First-principles data

With HSE06, we obtain for a near-interface V_O(H)_2 defect in the SiO<sub>2</sub>/4H-SiC(11-20) stack (0.6 Å into the a-SiO<sub>2</sub> from interface 1) (remark: one site in one model; the passivant doesn't stay bonded at the defect; not checked against measurements) an E<sub>bind</sub>(2 H) referenced to free atoms, positive for binding, q = 0 for both initial and final states of 5.81 eV, a binding energy (positive if bound) relative to 2 free H atoms (Fermi level at mid-gap of 4H-SiC) of 5.81 eV and a binding energy (positive if bound) relative to 2 free H atoms (Fermi level at the CBM of 4H-SiC) of 5.81 eV. Calculations on an O vacancy with added 2 H near the interface of HfSiO4 on Si(001) (0.4 Å into the amorphous HfSiO4 from interface 1, the upper (001) face of Si against HfSiO4) with HSE06 (remark: one site in one model; its depth differs with its charge; not checked against measurements) yield an energy gained on binding 2 isolated hydrogen atoms, Fermi level at the VBM of Si of 5.46 eV. With r2SCAN, we obtain for O vacancy with 2 added H atoms near the monoclinic HfO<sub>2</sub>(001)/amorphous SiO<sub>2</sub> interface (2.0 Å into the a-SiO<sub>2</sub> from interface 1) (remark: one site in one model; the passivant doesn't stay bonded at the defect; not checked against measurements) a binding energy (positive if bound) relative to 2 free H atoms (Fermi level at the VBM of monoclinic HfO2) of 8.18 eV. With r2SCAN, we obtain for an O vacancy with added 2 H near the interface of amorphous Al2O3 on ZnO(11-20) (0.5 Å into the amorphous Al2O3 from interface 1) (remark: one site in one model; not checked against measurements) an E<sub>bind</sub>(2 H) referenced to free atoms, positive for binding, q = 0 for both initial and final states of 5.65 eV. Calculations on a Ga vacancy with added 2 H near the interface of Si3N4 on the polar faces of Al0.25Ga0.75N (3.2 Å into the Al0.25Ga0.75N from interface 1, the metal face, (0001), of Al0.25Ga0.75N against Si3N4) with HISS (remark: one site in one model; a broken-symmetry spin state; not checked against measurements) yield an E<sub>bind</sub>(2 H) referenced to free atoms, positive for binding, q = +1 for both initial and final states of 8.86 eV. Calculations on a Si vacancy with added 2 H near the interface of pseudomorphic Si0.75Ge0.25 on Si(001) (in the silicon, 3.4 Å away from interface 1) with HISS (remark: one site in one model; a nearby site is lower; a lower state of another sort isn't counted; not checked against measurements) yield an E<sub>bind</sub>(2 H) referenced to free atoms, positive for binding, q = 0 for both initial and final states of 6.56 eV and an E<sub>bind</sub> (positive = bound) referenced to 2 H atoms in vacuum, E<sub>F</sub> = (E<sub>VBM</sub> + E<sub>CBM</sub>)/2 of Si<sub>0.75</sub>Ge<sub>0.25</sub> of 6.56 eV. Calculations on the V_O + 2H defect close to the β-Ga<sub>2</sub>O<sub>3</sub>(-201)/amorphous SiO<sub>2</sub> interface (β-Ga<sub>2</sub>O<sub>3</sub>, d = 1.0 Å from interface 1) with r2SCAN (remark: one site in one model; includes a wider rearrangement of the stack; its depth differs with its charge; not checked against measurements) yield an E<sub>bind</sub>(2 H) referenced to free atoms, positive for binding, q = +2 for both initial and final states of 5.37 eV, an E<sub>bind</sub>(2 H) referenced to free atoms, positive for binding, q = +1 for both initial and final states of 5.37 eV and a binding energy (positive if bound) relative to 2 free H atoms (Fermi level at mid-gap of β-Ga2O3) of 5.37 eV. With HISS, we obtain for a missing oxygen atom with 2 added hydrogen atoms near the interface of SiO<sub>2</sub> with the polar faces of GaN (2.5 Å deep in a-SiO<sub>2</sub> on Ga-face GaN (0001), interface 1) (remark: one site in one model; not checked against measurements) an E<sub>bind</sub>(2 H) referenced to free atoms, positive for binding, q = 0 for both initial and final states of 5.17 eV and an E<sub>b</sub>(2 H), free-atom reference, positive if bound, E<sub>F</sub> at E<sub>C</sub>(GaN) of 5.17 eV. With HISS, we obtain for an O vacancy with added 2 H near the interface of Al2O3 on GaN(0001) (1.1 Å into the amorphous Al2O3 from interface 1, the Ga face, (0001), of GaN against Al2O3) (remark: one site in one model; not checked against measurements) an E<sub>bind</sub>(2 H) referenced to free atoms, positive for binding, q = 0 for both initial and final states of 5.52 eV and an E<sub>b</sub>(2 H), free-atom reference, positive if bound, E<sub>F</sub> at E<sub>C</sub>(GaN) of 5.52 eV. With HSE06, we obtain for an O vacancy with 2 H atoms added near the interface between orthorhombic Hf<sub>0.5</sub>Zr<sub>0.5</sub>O<sub>2</sub>(100) and amorphous SiO<sub>2</sub> (1.9 Å into the a-SiO<sub>2</sub> from interface 1) (remark: one site in one model; not checked against measurements) an E<sub>bind</sub>(2 H) referenced to free atoms, positive for binding, q = +1 for both initial and final states of 5.13 eV and a binding energy (positive if bound) relative to 2 free H atoms (Fermi level at the CBM of orthorhombic Hf0.5Zr0.5O2) of 6.12 eV. Calculations on a missing nitrogen atom with 2 added hydrogen atoms near the GaN(0001)/Al<sub>2</sub>SiO<sub>5</sub> interface (1.5 Å deep in GaN, interface 1, Ga-face (0001) GaN/Al<sub>2</sub>SiO<sub>5</sub>) with r2SCAN (remark: one site in one model; the defect moves or rebonds away from this site; includes a wider rearrangement of the stack; not checked against measurements) yield an E<sub>bind</sub>(2 H) referenced to free atoms, positive for binding, q = +3 for both initial and final states of 3.36 eV, an E<sub>bind</sub>(2 H) referenced to free atoms, positive for binding, q = +2 for both initial and final states of 3.60 eV and an E<sub>bind</sub> (positive = bound) referenced to 2 H atoms in vacuum, E<sub>F</sub> = (E<sub>VBM</sub> + E<sub>CBM</sub>)/2 of GaN of 3.36 eV. Calculations on O vacancy with 2 added H atoms near the amorphous SiO<sub>2</sub>/amorphous InGaZnO<sub>4</sub> interface (3.1 Å into the a-InGaZnO<sub>4</sub> from interface 2) with HISS (remark: one site in one model; a lower structure may be missing; the passivant doesn't stay bonded at the defect; an unsure charge correction; not checked against measurements) yield an energy released on binding 2 free H atoms, for E<sub>F</sub> = E<sub>VBM</sub> of amorphous InGaZnO<sub>4</sub> of 11.34 eV and a binding energy of 2 H relative to free atoms (positive = bound), with the Fermi level at midgap of amorphous InGaZnO<sub>4</sub> of 7.79 eV. Calculations on an O vacancy with 2 H atoms added near the interface between amorphous SiO<sub>2</sub> and monolayer MoS<sub>2</sub> (1.8 Å into the a-SiO<sub>2</sub> from interface 1) with HISS (remark: one site in one model; includes a wider rearrangement of the stack; not checked against measurements) yield a binding energy (positive if bound) relative to 2 free H atoms (Fermi level at the VBM of monolayer MoS2) of 5.55 eV. With HSE06, we obtain for an O vacancy with added 2 H near the interface of SiO2 on Si(001) (model 3) (5.6 Å into the a-SiO<sub>2</sub> from interface 1) (remark: one site in one model; includes a wider rearrangement of the stack; not checked against measurements) an E<sub>bind</sub>(2 H) referenced to free atoms, positive for binding, q = 0 for both initial and final states of 5.83 eV, an energy gained on binding 2 isolated hydrogen atoms, Fermi level at the VBM of Si of 5.83 eV, a binding energy vs. 2 free H atoms (bound if > 0), Fermi energy at the centre of the Si gap of 5.83 eV and an energy to remove 2 H atoms to the free-atom limit, Fermi level at the bottom of the Si conduction band of 5.83 eV.